At the r²SCAN+SOC level, the tetragonal HfTiMoCu(110) surface (P4mm, #99) (6.9 Å thick film) shows a specific surface energy of 2.1 J/m2. At the DFT-PBEsol level, the tetragonal Ta5Mo4Co(110) surface (P4/mmm, #123) (4.5 Å thick film) shows a specific surface energy of 2.9 J/m2. At the DFT-PBEsol level, the (11-20) surface of LaNiSb (P63/mmc) (6.5 Å film) shows a specific surface energy of 1.3 J/m2. At the DFT-r2SCAN level, the tetragonal Y2Au2Sn(100) surface (P42/mnm, #136) (11.7 Å thick film) shows a specific surface energy of 1.3 J/m2. According to DFT-HSE06, the (100) surface of BaSr2RhO5 (Immm) (7.6 Å film) (remark: doubtful: it includes the strain energy of another functional's geometry) has a specific surface energy of 0.9 J/m2. According to DFT-HSE06, the orthorhombic V3W3Mo2(100) surface (Immm, #71) (6.1 Å thick film) (remark: doubtful: it includes the strain energy of another functional's geometry) has a specific surface energy of 3.7 J/m2. According to DFT-r2SCAN, the (110) surface of SrAg2Al2 (P4/nmm) (6.6 Å film) has a specific surface energy of 0.9 J/m2. At the DFT-r2SCAN level, the (100) surface of PuCu2Si2 (I4/mmm) (7.9 Å film) (remark: not the ground state; doubtful: the cell isn't fully relaxed) shows a specific surface energy of 1.7 J/m2. According to PET-OMat-S (machine-learned potential), the trigonal In3Sb2(10-10) surface (P-3m1, #164) (8.5 Å thick film) has a specific surface energy of 0.4 J/m2. According to DFT-PBEsol, the tetragonal Na2TlPS4(100) surface (I-42m, #121) (10.6 Å thick film) has a specific surface energy of 0.3 J/m2. At the DFT-HSE06 level, the (010) surface of YInSe3 (P21/m) (8.3 Å film) shows a specific surface energy of 0.4 J/m2. According to PET-MAD-S 1.6 (machine-learned potential), the trigonal Y3AsS2(11-20) surface (P-3m1, #164) (3.9 Å thick film) has a specific surface energy of 1.2 J/m2. At the r²SCAN+SOC level, the triclinic PdGaF6(010) surface (P-1, #2) (7.5 Å thick film) (remark: doubtful: it includes the strain energy of another functional's geometry) shows a specific surface energy of 0.5 J/m2. At the DFT-PBEsol level, the tetragonal CoPdP(100) surface (P4/nmm, #129) (3.6 Å thick film) shows a specific surface energy of 1.9 J/m2. At the PET-MAD-S 1.6 (machine-learned potential) level, the orthorhombic BaAg2HfSe4(010) surface (I222, #23) (11.4 Å thick film) shows a specific surface energy of 0.3 J/m2. According to DFT-r2SCAN, the (10-11) surface of Nb3W4 (R-3m) (7.7 Å film) has a specific surface energy of 3.6 J/m2. At the DFT-HSE06 level, the monoclinic BaAu4As2(100) surface (C2/m, #12) (4.0 Å thick film) (remark: doubtful: it includes the strain energy of another functional's geometry) shows a specific surface energy of 0.6 J/m2. According to DFT-HSE06, the (110) surface of cubic Ca2Sn (Fm-3m) (10.6 Å film) (remark: doubtful: it includes the strain energy of another functional's geometry) has a specific surface energy of 0.6 J/m2. At the r²SCAN+SOC level, the (110) surface of HfZr3N4 (P4/mmm) (11.4 Å film) (remark: doubtful: it includes the strain energy of another functional's geometry) shows a specific surface energy of 1.6 J/m2. According to DFT (LDA), the trigonal YScCu2O4(11-20) surface (P-3m1, #164) (6.7 Å thick film) (remark: doubtful: it includes the strain energy of another functional's geometry) has a specific surface energy of 1.1 J/m2. At the PET-OMat-S (machine-learned potential) level, the monoclinic CuCdAlTe3(010) surface (Cm, #8) (6.5 Å thick film) shows a specific surface energy of 0.3 J/m2. At the r²SCAN+D3(BJ)+SOC level, the (010) surface of HfGe (Cmcm) (10.0 Å film) (remark: doubtful: it includes the strain energy of another functional's geometry) shows a specific surface energy of 1.7 J/m2. According to DFT-PBEsol, the orthorhombic LaYPt2(110) surface (Amm2, #38) (10.2 Å thick film) has a specific surface energy of 1.1 J/m2. At the DFT-PBEsol level, the monoclinic La6PSb5(010) surface (C2/m, #12) (6.8 Å thick film) shows a specific surface energy of 1.0 J/m2. At the DFT-r2SCAN level, the tetragonal AgInGeO4(100) surface (I-4, #82) (8.1 Å thick film) shows a specific surface energy of 0.9 J/m2. According to DFT-r2SCAN, the tetragonal W8Cr(110) surface (I4/mmm, #139) (13.2 Å thick film) has a specific surface energy of 3.5 J/m2. At the PET-OMat-S (machine-learned potential) level, the rhombohedral Ti2Ir3Sn2(11-20) surface (R3m, #160) (8.8 Å thick film) shows a specific surface energy of 1.4 J/m2. At the SevenNet-l3i5 (machine-learned potential) level, the cubic HfNiGe(110) surface (F-43m, #216) (12.3 Å thick film) shows a specific surface energy of 1.6 J/m2. According to DFT-r2SCAN, the (11-20) surface of Hf3VAl2C2 (P3m1) (4.7 Å film) has a specific surface energy of 2.4 J/m2. At the r²SCAN+SOC level, the orthorhombic LaPt2Ge(100) surface (Pnma, #62) (11.4 Å thick film) (remark: doubtful: it includes the strain energy of another functional's geometry) shows a specific surface energy of 1.4 J/m2. At the Tersoff (force field) level, the tetragonal Si7C(100) surface (I-42m, #121) (12.9 Å thick film) shows a specific surface energy of 2.2 J/m2. According to DFT (LDA), the (110) surface of TaFe (Pm-3m) (8.6 Å film) has a specific surface energy of 2.6 J/m2.